La4CoSnSb (Cmcm) by r²SCAN => net magnetic moment 0.00 μB per atom
Sr2MgZn4Ge3 (P-4m2, #115) by r²SCAN => states at the Fermi level per eV per atom of its element (Sr 4d) 0.29, states at the Fermi level per eV per atom of its element (Zn 3d) 0.009, states at the Fermi level per eV per atom of its element (Ge 4s) 0.017, states at the Fermi level per eV per atom of its element (Ge 4p) 0.27
Rb2PaNpSe4 (P2/m, #10) by r²SCAN+rVV10 => mean Bader charge (Rb) 0.78 e, mean Bader charge (Pa) 1.94 e, mean Bader charge (Np) 1.71 e, mean Bader charge (Se) -1.30 e
KNaTeF6 (P312, #149) by r²SCAN => electron density of states mass 1.7 m_e, effective density of conduction states at 300 K 5.4e+19 per cm³, distance to the next conduction band 1.07 eV, hole mass 19 m_e, hole density of states mass 27 m_e, effective density of valence states at 300 K 3.5e+21 per cm³
C10H14N3NaO5S (P-1, #2) by r²SCAN+rVV10 => elastic constant (C24) -1.8 GPa, elastic constant (C25) -0.4 GPa, elastic constant (C26) -0.6 GPa, elastic constant (C34) -12.6 GPa, elastic constant (C35) -18.7 GPa, elastic constant (C36) 6.0 GPa
RbDy2Cl7 (Pnma) by r²SCAN+rVV10 => formation energy -2.68 eV per atom
CoIr (I41/amd, #141) by r²SCAN => elastic constant (C11) 334 GPa, elastic constant (C12) 209 GPa, elastic constant (C13) 220 GPa, elastic constant (C33) 461 GPa, elastic constant (C44) 194 GPa, elastic constant (C66) 157 GPa
Pd5GaSi (P4/mmm, #123) by r²SCAN => theoretical band gap 0.00 eV
LiTlPuCl6 (P-31c) by HSE => theoretical band gap 1.83 eV
YPdCuGe2 (I-4m2, #119) by r²SCAN => plasma frequency 5.50 eV, rms Fermi velocity 7.96 ×10⁵ m/s, resistivity times mean free path 13.2 ×10⁻¹⁶ Ω m², lowest plasma frequency 4.88 eV, highest plasma frequency 6.56 eV, resistivity times mean free path along best axis 9.31 ×10⁻¹⁶ Ω m²
ZrNi4Ge2 (P42/mnm, #136) by r²SCAN => nearest neighbours (Ni–Ge) 2.35 Å, nearest neighbours (Zr–Ge) 2.81 Å
Co3Al2Si3 (P-1, #2) by r²SCAN => mean Bader basin volume (Co) 14.9 Å³, mean Bader basin volume (Al) 5.7 Å³, mean Bader basin volume (Si) 13.4 Å³
Rb2KRhCl6 (P-3m1, #164) by HSE => theoretical least direct gap 3.51 eV, theoretical band gap with spin-orbit coupling 3.44 eV
Ba2PdPt3Sb4 (P-4m2, #115) by r²SCAN => volume 24.4 Å³ per atom
UPuO4 (R-3m, #166) by r²SCAN+U shifted to the HSE06 gap => theoretical onset above band gap 0.17 eV, onset of direct absorption at 10 per μm 1.27 eV, direct absorption at 589 nm 2.4 per μm, efficiency of an ideal solar cell 0.5 μm thick by direct absorption 26.7 %
Y2CuZn3Al4 (P-4m2, #115) by r²SCAN => mean Bader basin volume (Y) 16.6 Å³, mean Bader basin volume (Cu) 21.3 Å³, mean Bader basin volume (Zn) 24.5 Å³, mean Bader basin volume (Al) 12.9 Å³
KNdSiSe4 (P21) by r²SCAN+rVV10 => electrons per atom (filled shells, K 3p) 6.0, band centre from the valence band top (filled shells, K 3p) -13.23 eV, electrons per atom (filled shells, Nd 5d) 1.8, electrons per atom (filled shells, Si 3p) 2.3, electrons per atom (filled shells, Se 4p) 4.7, band centre from the valence band top (filled shells, Se 4p) -1.83 eV
Ni14GaAl (P4/mmm, #123) by r²SCAN => states at the Fermi level per eV per atom of its element (Ni 3d) 1.12, states at the Fermi level per eV per atom of its element (Ga 4s) 0.060, states at the Fermi level per eV per atom of its element (Ga 4p) 0.19, states at the Fermi level per eV per atom of its element (Al 3p) 0.19
AgZnSn (C2/m, #12) by r²SCAN => resistivity times mean free path along worst axis 16.8 ×10⁻¹⁶ Ω m²
Y5RuIn4 (P4/mmm, #123) by r²SCAN => formation energy -0.58 eV per atom
C2H3CuN4 (P21/c, #14) by r²SCAN+rVV10 => shear modulus 13.2 GPa, Young's modulus 35.3 GPa, Poisson ratio 0.34, density 2.69 g/cm³, hydrostatic bulk modulus 26.1 GPa, universal anisotropy index 6.2
In2Sn5 (R-3m, #166) by r²SCAN => mean Bader charge (In) 0.12 e, mean Bader charge (Sn) -0.05 e
SrCaZnGa (Amm2, #38) by r²SCAN => mean Bader basin volume (Sr) 22.8 Å³, mean Bader basin volume (Ca) 17.4 Å³, mean Bader basin volume (Zn) 35.0 Å³, mean Bader basin volume (Ga) 38.5 Å³
CuMgP2O7 (P-1, #2) by r²SCAN+U => quadrupole coupling size (Mg) 9.54 MHz, highest NQR line (Mg) 2.82 MHz